Calculations on neutral interstitial P in MnCoP6 in C2/m, No. 12 (32-atom simulation cell, with respect to the elemental phases) with HSE06 (remark: doubtful: it includes the strain energy of another functional's geometry) yield a formation energy of 1.72 eV.